{"compound": "ordered NbAs₀.₅P₀.₅", "space_group": "Imm2, orthorhombic", "method": "DFT-PBEsol", "a-axis length [Å]": 3.355, "b-axis lattice constant [Å]": 3.403, "cell parameter along the c axis [Å]": 11.45, "mass density [g/cm³]": 7.415, "mean nearest-neighbour distance [Å]": 2.541, "separation of the closest pair of atoms [Å]": 2.515}
{"compound": "B2AlAsSb2", "space_group": "P3m1", "method": "DFT-HSE06", "calculated largest gap near EF [eV]": 1.311, "calculated energy separation between the highest filled and lowest empty states [eV]": 1.311}
{"compound": "orthorhombic copper germanium selenide", "system": "(100) slab, 8.1 Å slab", "method": "DFT-r2SCAN", "remark": "doubtful: it includes the strain energy of another functional's geometry", "surface energy per unit area [J m-2]": 0.35}
{"compound": "C₂NbSc", "space_group": "R-3m, rhombohedral", "method": "SevenNet-l3i5 (machine-learned potential)", "stiffness matrix element C44 [GPa]": 146.2}
{"compound": "GaN₃Sc₂", "space_group": "I4/mmm, tetragonal", "system": "(001) slab, 13.2 Å slab", "method": "DFT (LDA)", "calculated band gap [eV]": 0.17}
{"compound": "ilmenite cadmium metastannate", "system": "(0001) slab, 20.0 Å slab", "method": "DFT-PBE", "electron affinity χ [eV]": 4.94}
{"compound": "Ge₂NiPt", "space_group": "Pmn2₁, orthorhombic", "system": "(100) slab, 3.7 Å slab", "method": "DFT-PBE", "calculated band gap [eV]": 0.00}
{"compound": "SSeW", "space_group": "P-3m1, trigonal", "method": "DFT (LDA)", "average volume per atom [A^3/atom]": 18.3}
{"compound": "CPbSiSn", "space_group": "Pmm2, orthorhombic", "method": "rev-vdW-DF2", "heat of formation [eV per atom]": 0.38}
{"compound": "B2 caesium chloride", "system": "neutral native chlorine interstitial, chlorine-rich, 32 atoms/cell", "method": "DFT-PBE", "remark": "doubtful: it includes the strain energy of another functional's geometry", "ΔEf [eV]": 1.35}
{"compound": "SSeTi", "space_group": "P3m1, trigonal", "system": "nanosheet, 4 ML", "method": "DFT (LDA)", "cleavage energy [J m-2]": 0.31}
{"compound": "AlCNb₂ MAX phase", "space_group": "P6₃/mmc, hexagonal", "system": "gallium replacing aluminum, doped with 12.5% gallium", "method": "RPBE", "electronic density of states near the Fermi level (within about 0.4 eV) [states/eV per atom]": 0.371}
{"compound": "face-centered cubic copper", "method": "WC", "electronic density of states near the Fermi level (within about 0.4 eV) [states/eV per atom]": 0.330, "polarization-averaged intraband plasma energy [eV]": 8.865, "orientation-averaged ρλ product [10⁻¹⁶ Ω m²]": 6.763, "measured": "plasma energy 9.04 eV (unscreened Drude value)"}
{"compound": "MoNbSe₄", "space_group": "Pmmn, orthorhombic", "method": "PBE+D3(BJ)", "calculated band gap [eV]": 0.00}
{"compound": "layered hexagonal aluminium nitride", "system": "(11-20) slab, 6.6 Å slab", "method": "HSE06@PBE", "electron affinity χ [eV]": 2.50, "measured": "AlN (P63mc): electron affinity 1.9 eV"}
{"compound": "NiCu", "system": "(11-20) film, about 7 Å thick ({110} on the underlying cubic axes), with Ag for the outermost Cu", "method": "DFT-PBEsol", "mean nearest-neighbour distance [Å]": 2.413, "distance between the outermost atomic planes [Å]": 6.777, "substituent–host nearest-neighbor distance in the film [Å]": 2.526}
{"compound": "GaN₅Sc₃Y", "space_group": "Cm, monoclinic", "method": "DFT-PBEsol", "ΔE_mix vs. C2/m Y₂Sc₃N₅ and C2/m Ga₂Sc₃N₅ [meV/atom]": 31.40}
{"compound": "Sn2GePb", "space_group": "C2", "method": "PET-OMat-S (machine-learned potential)", "average volume per atom [A^3/atom]": 35.0}
{"compound": "Hg8S3Se3Te2", "space_group": "P3m1", "system": "neutral Se-on-S antisite (site 1 of 3), 48-atom cell, from the pure elements", "method": "DFT-PBEsol", "remark": "doubtful: it includes the strain energy of another functional's geometry", "ΔEf [eV]": 0.15}
{"compound": "GeN₄Si₂", "space_group": "Imma, orthorhombic", "system": "carbon replacing nitrogen (next to 1 Ge and 3 Si), 1 out of 16", "method": "DFT-PBEsol", "energy of substitution [eV]": 3.84}
{"compound": "ordered Ba₀.₅Sr₀.₅NbO₃", "space_group": "P4/mmm, tetragonal", "system": "neutral oxygen vacancy defect (4-fold site), 30-atom supercell", "method": "DFT-PBE", "electronic density of states near the Fermi level (within about 0.4 eV) [states/eV per atom]": 0.327}
{"compound": "ordered WS₀.₅Se₁.₅", "space_group": "P2₁/m, monoclinic", "system": "nanosheet, 2 ML", "method": "PBE+D3(BJ)", "mean nearest-neighbour distance [Å]": 2.472, "distance between the outermost atomic planes [Å]": 9.862, "mean layer spacing [Å]": 6.396}
{"compound": "Zr3TiRe8", "space_group": "P3m1", "method": "PET-OMat-S (machine-learned potential)", "isotropic shear modulus μ (Hill approximation) [GPa]": 62.22, "modulus of elasticity (Hill average) [GPa]": 172.3, "largest normal-mode wavenumber at the simulation cell's Brillouin-zone center [1/cm]": 249.7, "ΔE_mix vs. P63/mmc ZrRe₂ and P63/mmc TiRe₂ [meV/atom]": 3.503, "polycrystalline Poisson's ratio ν (Hill average)": 0.385, "polycrystalline longitudinal sound velocity [km/s]": 4.785}
{"compound": "ordered AlAs₀.₅Sb₀.₅", "space_group": "R3m, rhombohedral", "method": "PET-OMat-S+D3(BJ) (machine-learned potential)", "average volume per atom [A^3/atom]": 25.9}